First-principles data

Within CHGNet 0.3.0 (machine-learned potential), Hf3Al3C5 in P63/mmc is found to have a volume of 12.0 Å³/atom.
Within PBE, NbGe2 in Fddd (on the lattice of NbSi2) is found to have a density of states at the Fermi level of 0.396 states/eV per atom.
zabuyelite (Li2CO3) in C2/c (+0.8% biaxial strain in the (001) plane) was studied in PBEsol, where its energy relative to the unstrained cell equals 0.367 meV/atom and its mean in-plane stress, positive in tension equals 0.909 GPa.
Within SevenNet-l3i5 (machine-learned potential), SrMn2As2 in P-3m1 (under biaxial strain of +0.8% in the (0001) plane) is found to have an energy relative to the unstrained cell of 0.861 meV/atom and a mean in-plane stress, positive in tension of 0.798 GPa.